Computed values

* Ca₃MnN₃ (#63), (111) face, terminated by Ca over Ca and N: r2SCAN γ_surf 1.2 J/m²